Computed values

Calculations on the V_Ga–Al_Ga pair in wurtzite GaN (charge -3, C1 symmetry, local vibrational mode: the 4th highest of 5 found about its light atoms, in a phonon gap) with DFT-r2SCAN yield a mode kinetic energy fraction on the defect Al of 0.45, a normalized kinetic energy distribution (KED) weight in the mode for a neighboring N atom 1.90 Å away from the defect's Al of 0.08, a normalised kinetic energy distribution (KED) weight of the N atom contributing more to the mode out of 2 nearby of 0.04, a normalised kinetic energy distribution (KED) weight of the N atom contributing less to the mode out of 2 nearby of 0.04, a normalized kinetic energy distribution (KED) weight in the mode for a neighboring N atom 1.91 Å away from the defect's Al of 0.02 and a normalized kinetic energy distribution (KED) weight in the mode for a neighboring N atom 1.92 Å away from the defect's Al of 0.02.